Crystal	Space group	experiment	Functional	Result
cubic vacancy-ordered double perovskite I6Rb2Te	-	-	r2SCAN+rVV10	volumetric mass density 4.54 g/cm^3; energy relative to competing phases 11 meV atom⁻¹; cohesive energy of the solid 2.31 eV/atom
CsCl-type RuSi	Pm-3m	density = 8.5 g/cm³ (β, B2)	DFT (LDA)	volumetric mass density 8.85 g/cm^3; energy relative to competing phases -75 meV atom⁻¹; density of states at the Fermi level 0.12 per eV per atom
Mn5N	P-6m2	-	DFT (PBEsol)	volumetric mass density 8.48 g/cm^3; energy relative to competing phases 36 meV atom⁻¹; density of states at the Fermi level 1.03 per eV per atom
MgO5V2	Cmcm	-	DFT (r2SCAN)	volumetric mass density 3.40 g/cm^3; energy relative to competing phases 32 meV atom⁻¹; cohesive energy of the solid 5.89 eV/atom
B2CS2Si	R3m	-	r2SCAN+rVV10	volumetric mass density 2.74 g/cm^3; energy relative to competing phases 62 meV atom⁻¹; cohesive energy of the solid 5.61 eV/atom
Ca2Sb2O7	P3121	-	DFT (r2SCAN)	volumetric mass density 5.19 g/cm^3; energy relative to competing phases 5 meV atom⁻¹; cohesive energy of the solid 5.00 eV/atom
Au2SbSe3	P1	-	r2SCAN+rVV10	volumetric mass density 8.23 g/cm^3; energy relative to competing phases 71 meV atom⁻¹; cohesive energy of the solid 3.18 eV/atom; density of states at the Fermi level 0.05 per eV per atom
Au2OSe4Zr	P21/m	-	r2SCAN+rVV10	volumetric mass density 8.10 g/cm^3; energy relative to competing phases 48 meV atom⁻¹; cohesive energy of the solid 4.43 eV/atom
As5Mo3	C2/m	-	r2SCAN+rVV10	volumetric mass density 8.28 g/cm^3; energy relative to competing phases 33 meV atom⁻¹; cohesive energy of the solid 4.44 eV/atom; density of states at the Fermi level 0.35 per eV per atom
BiSnGeO5	P1	-	r2SCAN+rVV10	volumetric mass density 6.94 g/cm^3; energy relative to competing phases 95 meV atom⁻¹; cohesive energy of the solid 4.69 eV/atom
ilmenite-type GeO3Zn	R-3	-	r2SCAN+U	volumetric mass density 6.26 g/cm^3
CuMgCoO3	Cm	-	r2SCAN+U	volumetric mass density 5.58 g/cm^3; energy relative to competing phases 45 meV atom⁻¹